First-principles data

α-Al2O3 (space group R-3c), interstitial Fe, charge +3, spin 1/2, about Ci symmetry, nucleus: Al with 6 O at 1.80 to 2.10 Å, 2.85 Å from the atom with the most spin, mean of 2 alike, the higher in isotropic coupling's size of 2 such by HSE06 (remark: the isotropic part lacks core polarization) => isotropic hyperfine parameter a for ²⁷Al 6.83 MHz, b(²⁷Al) = (A_∥ − A_iso)/2 1.22 MHz
wurtzite AlN (space group P63mc), Ge on N's site, charge 0, spin 1/2, about C1 symmetry, nucleus: Al with 4 N at 1.87 to 1.90 Å, 4.83 Å from the atom with the most spin by HSE06 (remark: rough, as it's sensitive to the k-mesh; the isotropic part lacks core polarization) => isotropic hyperfine parameter a for ²⁷Al 5.44 MHz, b(²⁷Al) = (A_∥ − A_iso)/2 1.71 MHz